DFT results

Calculations on pyrochlore-type Pd2In2O7 with HSE06 yield a calculated smallest direct band-gap energy E_g,dir of 3.33 eV and a calculated band gap in the presence of spin-orbit coupling of 3.29 eV.